Simulation summary

## β-LiSn, (001) slab, 10.7 Å thick layer
optB88-vdW results
E_vac − E_F: 3.67 eV

## TaSn2Se6 (space group C2/m), nanosheet, layer count 2
HSE06+D3(BJ) results
E_vac − E_F: 5.32 eV